PtMnCoO₆ (space group P3̄1c) / r2SCAN+U / electrons per atom (filled shells, O 2p): 4.9 / band centre from the Fermi level (filled shells, O 2p): -3.96 eV
ZnCuHf₄ (space group P4/mmm) / r2SCAN meta-GGA / electrons per atom (filled shells, Hf 5d): 3.2 / band centre from the Fermi level (filled shells, Hf 5d): -1.89 eV / electrons per atom (filled shells, Cu 3d): 9.6 / band centre from the Fermi level (filled shells, Cu 3d): -3.55 eV / electrons per atom (filled shells, Zn 3d): 9.9 / band centre from the Fermi level (filled shells, Zn 3d): -7.49 eV
InFeCu₂Te₄ (space group I4̄) / r2SCAN+rVV10 / electrons per atom (filled shells, Cu 3d): 9.8 / band centre from the valence band top (filled shells, Cu 3d): -2.45 eV / electrons per atom (filled shells, Fe 3d): 6.4 / band centre from the valence band top (filled shells, Fe 3d): -4.09 eV / electrons per atom (filled shells, In 5s): 1.2 / band centre from the valence band top (filled shells, In 5s): -6.45 eV
GaAu₆Sr₂Si (space group R3̄m) / r2SCAN meta-GGA / electrons per atom (filled shells, Si 3p): 3.4 / band centre from the Fermi level (filled shells, Si 3p): -4.44 eV
SnN₂I₂ (space group C2/m) / r2SCAN+rVV10 / electrons per atom (filled shells, Sn 5s): 2.0 / band centre from the valence band top (filled shells, Sn 5s): -5.28 eV / electrons per atom (filled shells, Sn 5p): 1.4 / band centre from the valence band top (filled shells, Sn 5p): -2.81 eV / electrons per atom (filled shells, N 2p): 3.0 / band centre from the valence band top (filled shells, N 2p): -5.93 eV
GaZn₂Ti (space group P4/mmm) / r2SCAN meta-GGA / electrons per atom (filled shells, Ga 4p): 3.0 / band centre from the Fermi level (filled shells, Ga 4p): -3.37 eV
AmTeO₅ (space group P1̄) / r2SCAN meta-GGA / electrons per atom (filled shells, Am 6d): 1.3 / band centre from the valence band top (filled shells, Am 6d): -3.57 eV / electrons per atom (filled shells, Am 5f): 5.8 / band centre from the valence band top (filled shells, Am 5f): -1.22 eV / electrons per atom (filled shells, Te 5s): 0.7 / band centre from the valence band top (filled shells, Te 5s): -9.97 eV
AgCuSe₂O₈ (space group P1̄) / r2SCAN+U / electrons per atom (filled shells, O 2p): 4.9 / band centre from the valence band top (filled shells, O 2p): -3.23 eV
C18H22Cl4N6O4Pt (space group P-1) / r2SCAN+rVV10 / electrons per atom (filled shells, Pt 5d): 7.9 / band centre from the valence band top (filled shells, Pt 5d): -3.58 eV / electrons per atom (filled shells, C 2p): 2.8 / band centre from the valence band top (filled shells, C 2p): -4.69 eV / electrons per atom (filled shells, O 2p): 4.3 / band centre from the valence band top (filled shells, O 2p): -3.54 eV
C10H12BrNO3 (space group P21) / r2SCAN+rVV10 / electrons per atom (filled shells, N 2p): 3.6 / band centre from the valence band top (filled shells, N 2p): -4.10 eV / electrons per atom (filled shells, Br 4p): 5.0 / band centre from the valence band top (filled shells, Br 4p): -2.22 eV
ScPd₃Cs₂F₁₂ (space group R3̄m) / r2SCAN meta-GGA / electrons per atom (filled shells, F 2p): 5.6 / band centre from the Fermi level (filled shells, F 2p): -4.46 eV
In₃Sc₁₂Y (space group P4/mmm) / r2SCAN meta-GGA / electrons per atom (filled shells, Y 4d): 2.5 / band centre from the Fermi level (filled shells, Y 4d): -0.96 eV / electrons per atom (filled shells, Sc 3d): 1.8 / band centre from the Fermi level (filled shells, Sc 3d): -0.97 eV / electrons per atom (filled shells, In 5s): 1.3 / band centre from the Fermi level (filled shells, In 5s): -5.84 eV